* 9R perovskite barium metasilicate, under uniaxial strain of -3% in the [1-100] direction: r2SCAN+D4 (remark: without LO-TO splitting) highest phonon wavenumber at q = 0 (without LO–TO splitting) 818 cm-1
* RhAsSe (space group P213, cubic), +1.5% biaxial strain parallel to (111), zero out-of-plane strain: r2SCAN meta-GGA (remark: without LO-TO splitting) highest phonon wavenumber at q = 0 (without LO–TO splitting) 263 cm-1
* HfTiNbSn (space group P4mm): r2SCAN meta-GGA (remark: without LO-TO splitting) highest phonon wavenumber at q = 0 (without LO–TO splitting) 252 cm-1
* Ba2GaSi3 (space group Pmm2): DFT (PBEsol) (remark: without LO-TO splitting) highest phonon wavenumber at q = 0 (without LO–TO splitting) 423 cm-1